First-principles data

According to r²SCAN on r²SCAN+rVV10 geometries, a surface Co atom (bonded to 9 Co, and to Se of the adsorbate; 0.1 Å above the adsorbate-free surface's top heavy atom; one of 3 alike) beside reacted H2Se (split into Se (on Co) and 2 × H (on Co)) on adsorbate-free Co(0001) (at a coverage of 1.19/nm²) (remark: other products may be lower) has an initial-state Bader charge of Co (no core hole) of 0.06 e, a net Bader charge of the core-ionized cobalt atom, core-hole charge included of -0.06 e, a ground-state spin moment on the cobalt atom of 1.76 μB and a local spin magnetic moment on Co in the core-hole state of 0.43 μB.